At the r2SCAN with spin–orbit coupling level, electrons in Mg7Si8O22(O2) (C2/m) (remark: The electrons are so heavy that they may hop rather than move in bands, which the calculation assumes) shows a thermoelectric power at 600 K and a carrier density of 1e+18 cm⁻³ of -705 uV/K, a thermoelectric power at 600 K and a carrier density of 1e+19 cm⁻³ of -506 uV/K, a thermoelectric power at 600 K and a carrier density of 1e+20 cm⁻³ of -306 uV/K and a thermoelectric power at 600 K and a carrier density of 1e+21 cm⁻³ of -88 uV/K.
According to r2SCAN with spin–orbit coupling, holes in Ag1 B1 S2 (I-42d, no. 122) has a thermoelectric power at 600 K and a carrier density of 1e+18 cm⁻³ of 767 uV/K, a thermoelectric power at 600 K and a carrier density of 1e+19 cm⁻³ of 569 uV/K, a thermoelectric power at 600 K and a carrier density of 1e+20 cm⁻³ of 372 uV/K and a thermoelectric power at 600 K and a carrier density of 1e+21 cm⁻³ of 189 uV/K.